Computed values

Compound, Symmetry, System, Theory, Result
As3Cd2I, C2/c, at 600 K, r2SCAN+rVV10, median mean free path of heat-carrying phonons 24 nm; median phonon group velocity (heat-carrying modes) 1.7 km/s; median relaxation time of heat-carrying phonons 13 ps
CuPdF4, P21/c, -, DFT-r2SCAN, energy above hull (E_hull) 57 meV atom⁻¹; E_coh per atom 3.48 eV per atom; theoretical density 5.21 g/cm3